Computed values

At the HSEsol level, a (11$\bar{2}$0)-oriented film of Ni$_{3}$GeSi (thickness: approx. 8 Å, indexing: ordered cell, substitution: Ti for outermost Ge) shows an electron work function of 4.96 eV.
At the DFT (r2SCAN) level, a (11$\bar{2}$0) slab of Mg$_{4}$IrRhGe$_{2}$ in P$\bar{6}$m2 (film 8.5 angstroms in thickness) shows an electron work function of 4.16 eV.